DFT results

Q: What does DFT (PBEsol) give for H diffusion in bulk Rh (remark: the same calculation in r2SCAN missed its lab check)?
A: The relative energy of substitutional H, referenced to the most stable H state there is 1.60 eV and the energy of the H interstitial relative to the lowest-energy H configuration there is 0.00 eV.